Within transition-state theory on rev-vdW-DF2//r2SCAN+rVV10, the reaction [C4H9Si]H* + HfCl4 → [C4H9Si]HfCl3* + HCl at a full inhibitor layer of butylsilane (bound by SiH3(nBu) → SiC4H10* + H2; 6.3 per nm²), less one molecule per cell, on clean ruthenium (0001) surface (1.57 nm² cell, gas at 10 Pa) (remark: not checked against measurements; from a constrained structure, not a true saddle; other bonds change too; the reference layer relaxed to a lower form; the separated products may be too high; the top may be a constrained point on the way into the layer; with estimated vibrations) is found to have a log10 of the net rate per site in s⁻¹, ignoring competing reactions (150 °C) of -32.3, a log10 of the net rate per site in s⁻¹, ignoring competing reactions (250 °C) of -26.2 and a log10 of the net rate per site in s⁻¹, ignoring competing reactions (350 °C) of -22.0. The reaction HfCl4 → HfCl3* + Cl* at a full inhibitor layer of aniline (bound by aniline → C6H6N* + ½ H2; 4.5 per nm²), less one molecule per cell, on clean TiN (100) facet (1.78 nm² cell, gas at 10 Pa) was studied in transition-state theory on optB88-vdW//r2SCAN+rVV10 (remark: not checked against measurements; from a constrained structure, not a true saddle; the top may be a constrained point on the way into the layer; with estimated vibrations), where its log10 of the net rate per site in s⁻¹, ignoring competing reactions (150 °C) equals 1.8, its log10 of the net rate per site in s⁻¹, ignoring competing reactions (250 °C) equals 1.3 and its log10 of the net rate per site in s⁻¹, ignoring competing reactions (350 °C) equals 1.0. The reaction O-H* + Ir(MeCp)(chd) → O-Ir(chd)* + MeCpH (Ir(MeCp)(chd) = (1,3-cyclohexadiene)(methylcyclopentadienyl)iridium) at a full inhibitor layer of (dimethylamino)trimethylsilane (bound by SiMe3(NMe2) + H* → SiC3H9* + C2H7N; 0.7 per nm²) on methyl-terminated amorphous SiO$_2$ with residual OH (2.8 Si-CH$_3$ and 1.4 OH per nm²), a model of SiOCH (1.45 nm² cell, gas at 10 Pa) was studied in transition-state theory on HSE06-D3(BJ)//r2SCAN+rVV10 (remark: not checked against measurements; one patch of a glass that a learned potential made; the slab may have a lower form; with estimated vibrations), where its log10 of the net rate per site in s⁻¹, ignoring competing reactions (150 °C) equals -17.0, its log10 of the net rate per site in s⁻¹, ignoring competing reactions (250 °C) equals -13.2 and its log10 of the net rate per site in s⁻¹, ignoring competing reactions (350 °C) equals -11.1. The reaction [C6H6N]* + Ru(EtCp)(dmpd) → dmpd* + [C6H6N]Ru(EtCp) (Ru(EtCp)(dmpd) = (2,4-dimethylpentadienyl)(ethylcyclopentadienyl)ruthenium) at a full inhibitor layer of aniline (bound by aniline → C6H6N* + ½ H2; 5.4 per nm²) on clean copper (111) surface (1.48 nm² cell, gas at 10 Pa) was studied in transition-state theory on rev-vdW-DF2//r2SCAN+rVV10 (remark: not checked against measurements; a surface atom is drawn up, over an unknown barrier; from a constrained structure, not a true saddle; the final products' energy is unknown; with estimated vibrations), where its log10 of the net rate per site in s⁻¹, ignoring competing reactions (150 °C) equals -41.0, its log10 of the net rate per site in s⁻¹, ignoring competing reactions (250 °C) equals -33.5 and its log10 of the net rate per site in s⁻¹, ignoring competing reactions (350 °C) equals -28.3. The reaction HfCl4 → HfCl3* + Cl* at a full inhibitor layer of butylphosphonic acid (bound by BuPO3H2 → PC4H10O3* + ½ H2; 4.8 per nm²) on clean platinum (111) surface (1.67 nm² cell, gas at 10 Pa) was studied in transition-state theory on optB88-vdW//r2SCAN+rVV10 (remark: not checked against measurements; from a constrained structure, not a true saddle; the final products' energy is unknown; the inhibitors move aside, over an unknown barrier; with estimated vibrations), where its log10 of the net rate per site in s⁻¹, ignoring competing reactions (150 °C) equals -20.3, its log10 of the net rate per site in s⁻¹, ignoring competing reactions (250 °C) equals -16.5 and its log10 of the net rate per site in s⁻¹, ignoring competing reactions (350 °C) equals -13.9. Within transition-state theory on optB88-vdW//r2SCAN+rVV10, the reaction O-H* + RuCp2 → O-Ru(C5H5)* + CpH (RuCp2 = bis(cyclopentadienyl)ruthenium) on Si(100)-(2×1), with one OH and one H on each dimer, and every OH on the same side of the row (1.18 nm² cell, gas at 10 Pa) (remark: r2SCAN+rVV10 missed its lab check on sticking probabilities; an upper limit; with estimated vibrations) is found to have a log10 of the net rate per site in s⁻¹, ignoring competing reactions (150 °C) of -14.2, a log10 of the net rate per site in s⁻¹, ignoring competing reactions (250 °C) of -10.8, a log10 of the net rate per site in s⁻¹, ignoring competing reactions (350 °C) of -8.9 and a log10 of the net rate per site in s⁻¹, ignoring competing reactions (450 °C) of -7.7. The reaction CoCp(CO)2 → Co(C5H5)(CO)* + CO (CoCp(CO)2 = dicarbonyl(cyclopentadienyl)cobalt) on amorphous HfO2 with 6.7 OH per nm² (1.19 nm² cell, gas at 10 Pa) was studied in transition-state theory on optB88-vdW//r2SCAN+rVV10 (remark: r2SCAN+rVV10 missed its lab check on sticking probabilities; a higher saddle may lie on the way; one patch of a glass that a learned potential made; other bonds change too; the saddle may be that of another motion), where its log10 of the net rate per site in s⁻¹, ignoring competing reactions (150 °C) equals -8.0, its log10 of the net rate per site in s⁻¹, ignoring competing reactions (250 °C) equals -6.7, its log10 of the net rate per site in s⁻¹, ignoring competing reactions (350 °C) equals -5.7 and its log10 of the net rate per site in s⁻¹, ignoring competing reactions (450 °C) equals -5.0. Within transition-state theory on r2SCAN+rVV10, the reaction O-H* + MoCl5 → O-MoCl4* + HCl at a full inhibitor layer of bis(dimethylamino)dimethylsilane (bound by SiMe2(NMe2)2 + H* → SiC4H12N* + C2H7N; 2.0 per nm²) on β-Si$_3$N$_4$(0001) with surface group densities of 6.0 nm⁻² (OH) and 6.0 nm⁻² (NH) (1.50 nm² cell, gas at 10 Pa) (remark: not checked against measurements; the slab has a lower form; with estimated vibrations) is found to have a log10 of the net rate per site in s⁻¹, ignoring competing reactions (250 °C) of -16.2, a log10 of the net rate per site in s⁻¹, ignoring competing reactions (400 °C) of -12.8 and a log10 of the net rate per site in s⁻¹, ignoring competing reactions (550 °C) of -10.5.